## Sc2Fe3Si [P63/mmc]
r²SCAN results
density: 5.45 g/cm³
energy above competing phases: -46 meV/atom
cohesive energy: 4.89 eV/atom
states at Fermi level: 0.20 per eV per atom